Formula & Space group & Method & Remark & Energy of mixing ΔE$_{mix}$ (reference states: V$_{3}$S$_{4}$ and Fe$_{3}$S$_{4}$, both in space group C2/m) [meV atom⁻¹] \\
\hline
V2FeS4 & C2/m & TM & doubtful: it includes the strain energy of another functional's geometry & 29.86 \\